Formula, System, Theory, Remark, Result
HCOOH* dissociation to COOH* + H* at the (0001) surface of cobalt, -, rev-vdW-DF2, not checked against measurements, reaction energy (each species adsorbed separately) -0.44 eV
bare Cu(111), "reaction BuSH → SBu* + H* (by S-H scission; BuSH = butanethiol), 0.88 nm² cell", RPBE//r2SCAN+rVV10, not checked against measurements, "reaction energy (from the separated reactants to the adsorbed products, with the surface annealed) -0.15 eV"